Calculated properties

Task: estimate the HSE06 on r2SCAN+rVV10 geometries result for rocksalt-structured GaN with 4.17% of its cation sites taken by Ca and 2.08% by Ta (no applied stress, one SQS realization with cell contents Ga45Ca2TaN48) (remark: this method missed its lab check).
Answer: calculated band gap (counting any defect levels) 1.77 eV

Q: What does DFT (LDA) give for ZrO2 in the tetragonal P42/nmc structure with Gd replacing 6.25% of the cations, charge-balanced by vacancies on 1.56% of the O sites (coherent with the (111) plane of the polar phase at -1% biaxial strain, in its own most stable orientation, one SQS supercell (Zr30Gd2O63)) (remark: not checked against measurements; 4f levels left out)?
A: The calculated band gap (counting any defect levels) is 3.92 eV.

Task: estimate the DFT-r2SCAN result for vacancy-compensated Ca-doped Hf0.5Zr0.5O2 (monoclinic, P21/c) with 3.12% Ca on cation sites and 1.56% vacancies on O sites (coherent with the (111) plane of the polar phase at +1% biaxial strain, in its own most stable orientation, one SQS supercell (Zr16Hf15CaO63)) (remark: not checked against measurements).
Answer: calculated band gap (counting any defect levels) 4.09 eV

Q: What does HSE06 on r2SCAN+rVV10 geometries give for antipolar orthorhombic (Pbca) Hf0.25Zr0.75O2 with Ce on 3.12% of the cation sites (stress-free, one quasi-random Zr24Hf7CeO64 cell) (remark: not checked against measurements)?
A: The calculated band gap (counting any defect levels) is 4.15 eV.

Q: What does HSE06 on r2SCAN+rVV10 geometries give for antipolar Pbca Hf0.5Zr0.5O2 co-doped with 6.25% Al and 3.12% Si on the cation sublattice and charge-compensated by 1.56% vacancies on the O sublattice (no applied stress, one SQS realization with cell contents Zr15Hf14Al2SiO63) (remark: not checked against measurements)?
A: The calculated band gap (counting any defect levels) is 5.24 eV.

Q: What does r2SCAN+rVV10 give for ZnO with 50% cation-site Mg doping in the layered-hexagonal (h-BN-type) phase, layers held planar (εxx = εyy = -3% referred to the wurtzite phase's (0001) plane, one SQS realization, Zn24Mg24O48) (remark: the same calculation in HSE06 missed its lab check)?
A: The calculated band gap (counting any defect levels) is 2.26 eV.

Q: What does DFT-HSE06 give for wurtzite Ga0.75Sc0.25N with B on 4.17% of the cation sites (stress-free, one quasi-random Ga34Sc12B2N48 cell) (remark: this method missed its lab check)?
A: The calculated band gap (counting any defect levels) is 3.69 eV.

Q: What does HSE06 on r2SCAN+rVV10 geometries give for Hf0.5Zr0.5O2 in space group Pca2₁ (No. 29) ((001) film, -3% biaxial strain, Hf16Zr16O64 SQS cell, homogeneous polarization switching via Pbcm with O crossing the cation planes)?
A: The calculated band gap (at the transition state) is 5.49 eV.

Task: estimate the DFT-r2SCAN result for wurtzite GaN with Sc on 8.33% of the cation sites ((0001) film at +1% biaxial strain, one quasi-random Ga44Sc4N48 cell) (remark: the same calculation in HSE06 missed its lab check).
Answer: calculated band gap (counting any defect levels) 2.41 eV

Task: estimate the HSE06 on r2SCAN+rVV10 geometries result for perovskite SrTiO3 with 3 Ba for Sr in 4 formula units (lowest arrangement found, (110) film at 0% biaxial strain, space group Pm) (remark: not checked against measurements; for one orientation of the dopants).
Answer: calculated band gap 3.75 eV

Q: What does HSE06 on r2SCAN+rVV10 geometries give for vacancy-compensated In-doped ZrO2 (monoclinic, P21/c) with 6.25% In on cation sites and 1.56% vacancies on O sites (no applied stress, one SQS realization with cell contents Zr30In2O63) (remark: not checked against measurements)?
A: The calculated band gap (counting any defect levels) is 4.89 eV.

Q: What does HSE06 on r2SCAN+rVV10 geometries give for nonpolar orthorhombic Pbcn Hf0.5Zr0.5O2 co-doped with 6.25% Y on the cation sublattice and 3.12% F on the anion sublattice (no applied stress, one SQS realization with cell contents Hf15Zr15Y2O62F2) (remark: not checked against measurements)?
A: The calculated band gap (counting any defect levels) is 6.25 eV.

Task: estimate the r2SCAN+rVV10 result for TiO2 (anatase) ((101) layer biaxially strained by +3%, C2/m space group) (remark: not checked against measurements).
Answer: calculated band gap 2.60 eV

Task: estimate the HSE06 on r2SCAN+rVV10 geometries result for zinc blende GaN doped with 16.7% Y on the cation sites (no applied stress, one SQS realization with cell contents Ga40Y8N48) (remark: this method missed its lab check).
Answer: calculated band gap (counting any defect levels) 3.08 eV

Q: What does HSE06 on r2SCAN+rVV10 geometries give for P21/c-phase ZrO2 with 12.5% Ge on cation sites, the dopants filling adjacent cation planes in turn, with the plane normal along the polar phase's b axis (Zr28Ge4O64 supercell, zero stress) (remark: not checked against measurements; the monoclinic phase is strongly distorted)?
A: The calculated band gap (counting any defect levels) is 5.39 eV.

Task: estimate the DFT (LDA) result for non-polar orthorhombic (Pbcn) Hf0.5Zr0.5O2 with Sn on 18.8% of the cation sites (stress-free, one quasi-random Hf13Zr13Sn6O64 cell) (remark: not checked against measurements).
Answer: calculated band gap (counting any defect levels) 3.97 eV

Q: What does DFT-PBEsol give for HfO2 in the tetragonal P42/nmc structure with Dy replacing 12.5% of the cations, charge-balanced by vacancies on 3.12% of the O sites (no applied stress, one SQS realization with cell contents Hf28Dy4O62) (remark: not checked against measurements; the tetragonal cell is distorted, and is tetragonal only on average; 4f levels left out)?
A: The calculated band gap (counting any defect levels) is 4.28 eV.

Q: What does HSE06 on r2SCAN+rVV10 geometries give for the AbC/AcB structure of antiparallel (AP) bilayer HfSe2 (P = 1 GPa along the layer normal, ABC notation starting at the bottom, uppercase for anion sites) (remark: not checked against measurements)?
A: The calculated band gap is 1.22 eV.

Q: What does HSE06 on r2SCAN+rVV10 geometries give for Hf0.5Zr0.5O2 in the tetragonal P42/nmc structure with La replacing 12.5% of the cations, charge-balanced by vacancies on 3.12% of the O sites (coherent with the (001) plane of the polar phase at +2% biaxial strain, in its own most stable orientation, one SQS supercell (Hf14Zr14La4O62)) (remark: not checked against measurements; the tetragonal cell is distorted, and is tetragonal only on average)?
A: The calculated band gap (counting any defect levels) is 5.29 eV.

Q: What does DFT-PBEsol give for TiO2 in the rutile structure with Ba on 1 of the Ti sites and H on 2 of the interstitial sites in 8 formula units (most stable of the configurations tested, unstressed, monoclinic Cm) (remark: not checked against measurements; the rutile cell is partly reconstructed)?
A: The calculated band gap is 2.61 eV.

Task: estimate the HSE06 on r2SCAN+rVV10 geometries result for rock salt GaN with Zn on 33.3% of the cation sites and Ta on 16.7% of the cation sites (stress-free, one quasi-random Ga24Zn16Ta8N48 cell) (remark: this method missed its lab check).
Answer: calculated band gap (counting any defect levels) 2.40 eV

Task: estimate the HSE06 on r2SCAN+rVV10 geometries result for monoclinic ZrO2 (P21/c) (epitaxially strained to the (101) plane of the polar phase at -3% biaxial strain, in its own lowest-energy orientation) (remark: not checked against measurements; the monoclinic phase is strongly distorted).
Answer: calculated band gap 5.78 eV

Q: What does HSE06 on r2SCAN+rVV10 geometries give for polar orthorhombic (Pca21) ZrO2 with Gd on 6.25% of the cation sites and F on 3.12% of the anion sites (stress-free, one quasi-random Zr30Gd2O62F2 cell) (remark: not checked against measurements; 4f levels left out)?
A: The calculated band gap (counting any defect levels) is 5.53 eV.

Task: estimate the HSE06 on r2SCAN+rVV10 geometries result for scandium-doped wurtzite GaN (33.3% of cation sites) ((0001) growth plane, -1% biaxial strain, disorder represented by a single quasi-random Ga32Sc16N48 supercell) (remark: this method missed its lab check).
Answer: calculated band gap (counting any defect levels) 3.89 eV

Q: What does HSE06 on r2SCAN+rVV10 geometries give for polar orthorhombic (Pca21) Hf0.25Zr0.75O2 with uncompensated vacancies on 4.69% of the O sites (stress-free, one quasi-random Zr24Hf8O61 cell, lowest unconstrained path found for polarization reversal in 32 formula units) (remark: the saddle is unconfirmed)?
A: The calculated band gap (at the transition state) is 1.90 eV.

Task: estimate the HSE06 on r2SCAN+rVV10 geometries result for silicon-doped tetragonal-phase Hf0.5Zr0.5O2 (P42/nmc), doping level 6.25% of cation sites (coherent with the (111) plane of the polar phase at -3% biaxial strain, in its own most stable orientation, one SQS supercell (Hf15Zr15Si2O64)) (remark: not checked against measurements; the tetragonal cell is distorted, and is tetragonal only on average).
Answer: calculated band gap (counting any defect levels) 5.79 eV

Task: estimate the DFT-HSE06 result for (Zn, Hf)-codoped w-AlN with Zn on 8.33% and Hf on 8.33% of cation sites (no applied stress, one SQS realization with cell contents Al40Zn4Hf4N48) (remark: this method missed its lab check).
Answer: calculated band gap (counting any defect levels) 3.77 eV

Q: What does HSE06 on r2SCAN+rVV10 geometries give for tetragonal (P42/nmc) HfO2 with La on 12.5% of the cation sites, Ce on 6.25% of the cation sites and compensating vacancies on 3.12% of the O sites (stress-free, one quasi-random Hf26La4Ce2O62 cell) (remark: not checked against measurements; the tetragonal cell is distorted, and is tetragonal only on average)?
A: The calculated band gap (counting any defect levels) is 3.24 eV.

Task: estimate the HSE06 on r2SCAN+rVV10 geometries result for Zn-substituted Pbca HfO2 (antipolar orthorhombic), Zn/(all cations) = 9.38%, compensating O vacancy site fraction = 4.69% (no applied stress, one SQS realization with cell contents Hf29Zn3O61) (remark: not checked against measurements).
Answer: calculated band gap (counting any defect levels) 5.09 eV

Task: estimate the HSE06 on r2SCAN+rVV10 geometries result for Y/Ta co-doped tetragonal Hf0.5Zr0.5O2 (P42/nmc) with 12.5% Y and 12.5% Ta on the cation sites (no applied stress, one SQS realization with cell contents Hf12Zr12Y4Ta4O64) (remark: not checked against measurements).
Answer: calculated band gap (counting any defect levels) 5.45 eV

Q: What does HSE06 on r2SCAN+rVV10 geometries give for polar orthorhombic Hf0.5Zr0.5O2 (space group 29) with a cation-site Ce fraction of 6.25% (no applied stress, one SQS realization with cell contents Hf15Zr15Ce2O64) (remark: not checked against measurements)?
A: The calculated band gap (counting any defect levels) is 4.00 eV.

Q: What does HSE06 on r2SCAN+rVV10 geometries give for rutile TiO2 with 1 Y for Ti and 1 V for Ti in 8 formula units (lowest arrangement found, stress-free, space group Cm) (remark: not checked against measurements; functionals give different forms of the rutile cell)?
A: The calculated band gap is 3.40 eV.